RS-DDH run on K2Pb2O3 (I213, no. 199), Bi on the Pb site, 1-in-8 replacement (remark: doubtful) finished: total magnetization of the cell = 1 Bohr magnetons
HSE06 run on CaMg4Rh (Pmma), Cd substituting for Mg (6-fold site), 1 in 16 finished: ΔE_sub = -0.07 eV